{"compound": "cubic Laves phase Ir₂Zr", "method": "r2SCAN meta-GGA", "theoretical density [g/cm3]": 15.63, "mean NN distance [Å]": 2.764, "cell length a [Å]": 7.394, "mean nearest-neighbour (NN) distance of iridium for a coordination number of 6 [Å]": 2.614, "experiment": "a = 7.36 Å (C15)"}
{"compound": "triclinic Y₆As₂PTe₃", "space_group": "#2", "method": "HISS", "electronic density of states near the Fermi level (within about 0.4 eV) [states/eV per atom]": 0.288}
{"compound": "monoclinic Ga₂Zn₃Ag₃(010) surface", "space_group": "#12", "system": "5.1 Å film", "method": "HSE06 hybrid DFT", "electronic density of states near the Fermi level (within about 0.2 eV) [states/eV per atom]": 0.255}
{"compound": "monoclinic ordered In₀.₂Al₀.₈As₀.₆Sb₀.₄", "space_group": "#5", "system": "substitutional silicon on the aluminum site (next to 2 As and 2 Sb), 1 in 12", "method": "r2SCAN meta-GGA", "computed maximum gap around the Fermi energy [eV]": 1.359, "computed HOMO-LUMO gap [eV]": 0.000}
{"compound": "Zr4V3N7", "space_group": "R3m", "system": "Sc substituting for Zr (site 2 of 4), 25% Sc", "method": "r2SCAN meta-GGA", "cell length a [Å]": 3.134, "cell parameter along the c axis [Å]": 51.85, "doped-site bond distance d_avg, averaged over the 6 nearest neighbours [Å]": 2.225, "relative change in volume per atom [%]": -1.216}
{"compound": "tetragonal GaMnGe(100) surface", "space_group": "#139", "system": "7.8 Å film", "method": "DFT-LDA", "remark": "doubtful: it includes the strain energy of another functional's geometry", "surface energy σ [J/m2]": 1.53}
{"compound": "monoclinic InIr(010) surface", "space_group": "#12", "system": "4.4 Å film", "method": "DFT (PBEsol)", "electronic density of states near the Fermi level (within about 0.2 eV) [states/eV per atom]": 0.855}
{"compound": "CoFe₆", "system": "(11-20)-cut slab, about 10 Å thick ({321} on the underlying cubic axes), with Al for the outermost Fe", "method": "DFT (PBEsol)", "magnetic moment [μB per atom]": 1.88}